Simulation summary

| Compound | Space group | Theory | Electronic DOS in a window of about ±0.2 eV centered on the Fermi energy [states/eV per atom] |
|---|---|---|---|
| Ti₃CoS₆ | R3̄ | mBEEF | 0.531 |